Crystal & System & Functional & Remark & Highest harmonic frequency from a partial Hessian of the defect atoms only [1/cm] & QTAIM charge of that F atom [e] \\
\hline
F on O's site in amorphous In-Ga-Zn oxide (In:Ga:Zn = 2:1:3) & charge +1, as a fluoride ion, with F bonded to In at 2.11 Å, In at 2.42 Å, Zn at 2.42 Å, In at 2.44 Å & r²SCAN & a learned potential made the glass & 432 & -0.80 \\